Cs₃CoO₃ (Cmcm, orthorhombic) | HSE06 | calculated band gap 3.53 eV